1. Cu monomer on a monolayer of Rh strained pseudomorphically to Ru(0001): transition-state theory on PBEsol with r²SCAN+rVV10's prefactor (remark: not checked against measurements; the added element's arrangement is assumed; only a scale, as the barrier is under 3 kT) per-path rate constant for hopping in the lowest-barrier direction at 250 °C 1.7e+11 s⁻¹, per-path rate constant for hopping in the lowest-barrier direction at 400 °C 2.9e+11 s⁻¹
2. isolated Ru adatom on Cu(111) with 25% Ag in the top layer: transition-state theory on RPBE with r²SCAN+rVV10's prefactor (remark: not checked against measurements; the added element's arrangement is assumed) per-path rate constant for hopping in the lowest-barrier direction at 25 °C 2700 s⁻¹, per-path rate constant for hopping in the lowest-barrier direction at 100 °C 170000 s⁻¹, per-path rate constant for hopping in the lowest-barrier direction at 250 °C 2e+07 s⁻¹, per-path rate constant for hopping in the lowest-barrier direction at 400 °C 2.8e+08 s⁻¹
3. one Ru atom adsorbed on two Cu monolayers grown pseudomorphically on Ir(111): transition-state theory on RPBE with r²SCAN+rVV10's prefactor (remark: not checked against measurements; the adatom is metastable, as it's lower once it enters or rearranges the surface; it's partly embedded in the top layer; the added element's arrangement is assumed; only a scale, as the barrier is under 3 kT) per-path rate constant for hopping in the lowest-barrier direction at 100 °C 3.6e+11 s⁻¹, per-path rate constant for hopping in the lowest-barrier direction at 250 °C 7.6e+11 s⁻¹, per-path rate constant for hopping in the lowest-barrier direction at 400 °C 1.1e+12 s⁻¹
4. single Mo adatom on Mo(110) with a 3:1 Mo:Ir mixed surface layer: transition-state theory on RPBE with r²SCAN+rVV10's prefactor (remark: not checked against measurements; the added element's arrangement is assumed) per-path rate constant for hopping in the lowest-barrier direction at 25 °C 2.1e-05 s⁻¹, per-path rate constant for hopping in the lowest-barrier direction at 100 °C 0.059 s⁻¹, per-path rate constant for hopping in the lowest-barrier direction at 250 °C 510 s⁻¹, per-path rate constant for hopping in the lowest-barrier direction at 400 °C 78000 s⁻¹
5. Ti/Ti(1 ML)/Ta(110) with the overlayer pseudomorphic, single adatom: transition-state theory on PBEsol (remark: not checked against measurements; functionals disagree on its spin; the added element's arrangement is assumed) per-path rate constant for hopping in the lowest-barrier direction at 25 °C 1.9e+10 s⁻¹, per-path rate constant for hopping in the lowest-barrier direction at 100 °C 5.2e+10 s⁻¹
6. single O adatom on bare Ti-terminated TiN(111): transition-state theory on r²SCAN+rVV10 with rev-vdW-DF2's prefactor (remark: this method missed its lab check on barriers; the program warned about an electronic state; the slab's magnetism may be an artefact) per-path rate constant for hopping in the lowest-barrier direction at 25 °C 420 s⁻¹, per-path rate constant for hopping in the lowest-barrier direction at 100 °C 47000 s⁻¹, per-path rate constant for hopping in the lowest-barrier direction at 250 °C 1e+07 s⁻¹, per-path rate constant for hopping in the lowest-barrier direction at 400 °C 2e+08 s⁻¹
7. isolated Ru_ad on Rh(111) (biaxial tension, ε = 1.5%): transition-state theory on RPBE with PBEsol's prefactor (remark: not checked against measurements; functionals disagree on its spin) per-path rate constant for hopping in the lowest-barrier direction at 25 °C 7.6e+08 s⁻¹, per-path rate constant for hopping in the lowest-barrier direction at 100 °C 4.3e+09 s⁻¹, per-path rate constant for hopping in the lowest-barrier direction at 250 °C 3.1e+10 s⁻¹, per-path rate constant for hopping in the lowest-barrier direction at 400 °C 9.4e+10 s⁻¹
8. a single Ru adatom on W(110) with Mo in a quarter of its top layer: transition-state theory on r²SCAN+rVV10 (remark: not checked against measurements; the added element's arrangement is assumed) per-path rate constant for hopping in the lowest-barrier direction at 25 °C 2.2e-05 s⁻¹, per-path rate constant for hopping in the lowest-barrier direction at 100 °C 0.058 s⁻¹, per-path rate constant for hopping in the lowest-barrier direction at 250 °C 440 s⁻¹, per-path rate constant for hopping in the lowest-barrier direction at 400 °C 63000 s⁻¹
9. a single Ru adatom on Co(0001) with a quarter monolayer of S: transition-state theory on RPBE (remark: not checked against measurements; the added element's arrangement is assumed) per-path rate constant for hopping in the lowest-barrier direction at 25 °C 2.4 s⁻¹, per-path rate constant for hopping in the lowest-barrier direction at 100 °C 720 s⁻¹, per-path rate constant for hopping in the lowest-barrier direction at 250 °C 470000 s⁻¹, per-path rate constant for hopping in the lowest-barrier direction at 400 °C 1.7e+07 s⁻¹
10. a single Ag adatom on Si(100)-(2×1), with one Cl on each dimer atom: transition-state theory on r²SCAN+rVV10 (remark: this method missed its lab check on barriers; may depend on the cell and k-mesh) per-path rate constant for hopping in the lowest-barrier direction at 25 °C 8e+07 s⁻¹, per-path rate constant for hopping in the lowest-barrier direction at 100 °C 5.2e+08 s⁻¹, per-path rate constant for hopping in the lowest-barrier direction at 250 °C 4.4e+09 s⁻¹, per-path rate constant for hopping in the lowest-barrier direction at 400 °C 1.5e+10 s⁻¹
11. single Ru adatom on uncoated AlN(10-10): transition-state theory on rev-vdW-DF2 with r²SCAN+rVV10's prefactor (remark: the same calculation in r2SCAN+rVV10 missed its lab check on barriers; assumes that the spin changes freely along the path; functionals disagree on its spin; the prefactor is assumed, and may be tenfold off) per-path rate constant for hopping in the lowest-barrier direction at 25 °C 15 s⁻¹, per-path rate constant for hopping in the lowest-barrier direction at 100 °C 2500 s⁻¹, per-path rate constant for hopping in the lowest-barrier direction at 250 °C 810000 s⁻¹, per-path rate constant for hopping in the lowest-barrier direction at 400 °C 2e+07 s⁻¹
12. single Ru atom adsorbed on Ti(0001): transition-state theory on r²SCAN+rVV10 with PBEsol's prefactor (remark: this method missed its lab check on barriers) per-path rate constant for hopping in the lowest-barrier direction at 25 °C 7.3e+08 s⁻¹, per-path rate constant for hopping in the lowest-barrier direction at 100 °C 3.7e+09 s⁻¹, per-path rate constant for hopping in the lowest-barrier direction at 250 °C 2.4e+10 s⁻¹, per-path rate constant for hopping in the lowest-barrier direction at 400 °C 6.6e+10 s⁻¹